Compound, Case, Method, Remark, "Pseudocubic lattice parameter, shortest axis [Å]", Intermediate pseudocubic lattice parameter [Å], Longest edge of the pseudocubic cell [Å]
t-phase ZrO2 (P42/nmc) with 6.25% La (cation-site basis) and 1.56% compensating O vacancies (O-site basis), "lattice-matched to the polar phase's (111) plane under 0% biaxial strain, own minimum-energy orientation, cation disorder from a single Zr30La2O63 SQS", DFT-r2SCAN, not checked against measurements, 5.137, 5.142, 5.264
ZrO2:B (12.5 cat%) in the monoclinic P21/c phase with compensating V_O on 3.12% of sites, "zero external stress, random alloy modelled by one Zr28B4O62 SQS", DFT-PBEsol, not checked against measurements, 5.139, 5.166, 5.289